Calculated properties

We ran r2SCAN+D3(BJ) on monoclinic SbTeSe4 in C2/c, no. 15 (+0.75% biaxial strain in the (001) plane) and found that its maximum distance from Te to its first-shell neighbors is 2.824 Å and its ε⊥ (normal to the (001) plane) is -0.743 %.
When triclinic ordered RbTe0.5Se0.5S2 in P1, no. 1 (-2.4% uniaxial strain along [001]) is calculated with hybrid DFT (HSE06), the maximum distance from Te to its first-shell neighbors is 2.873 Å and the strain averaged over the two transverse directions is 0.987 %.
When monoclinic Ag5Te2Se in C2/c, no. 15 (+1.2% biaxial strain in the (001) plane) is calculated with DFT (r2SCAN), the maximum distance from Te to its first-shell neighbors is 3.036 Å and the ε⊥ (normal to the (001) plane) is -0.769 %.
When CdHg3Te4 in Pmn21 (-2.25% biaxial strain in the (001) plane) is calculated with DFT (r2SCAN), the maximum distance from Te to its first-shell neighbors is 2.834 Å and the ε⊥ (normal to the (001) plane) is 1.702 %.
We ran hybrid DFT (HSE06) on monoclinic SbIn3S4Te2 in Cm, no. 8 (+0.8% uniaxial strain along [001]) and found that its maximum distance from Te to its first-shell neighbors is 3.022 Å.
We ran hybrid DFT (HSE06) on monoclinic magnesium cadmium mercury telluride Mg3Cd2HgTe6 in Cm, no. 8 (+1.5% uniaxial strain along [100]) and found that its maximum distance from Te to its first-shell neighbors is 2.857 Å and its strain averaged over the two transverse directions is -0.501 %.
When orthorhombic ordered Cd0.2Hg0.8Se0.6S0.2Te0.2 in C222_1, no. 20 is calculated with DFT (r2SCAN), the maximum distance from Te to its first-shell neighbors is 2.813 Å.
When triclinic C12H12N2Te2 in P-1, no. 2 is calculated with HSE06+D3, the maximum distance from Te to its first-shell neighbors is 2.117 Å.